Computed values

## H1 O1 Rb1 (No. 36)
diffusion Monte Carlo on cohesion (with LDA's fixed nodes, against r2SCAN) results
DMC correction to E_coh: 0.02 eV atom⁻¹